Calculated properties

Formula & Symmetry & Method & Remark & Result \\
\hline
Co$_{6}$Ru$_{5}$Mn & Cmmm & DFT-PBEsol & - & mass density 10.97 g/cm^3; average nearest-neighbor distance ⟨d$_{NN}$⟩ 2.520 Å; a-axis length 3.579 Å; b lattice parameter 10.76 Å; cell length c 7.180 Å; average nearest-neighbor distance at the 12-coordinate Ru site 2.538 Å \\
Cu$_{5}$Pt$_{6}$Co & Immm & PET-OMat-S (machine-learned potential) & without LO-TO splitting & highest optical phonon frequency at Γ 221 1/cm \\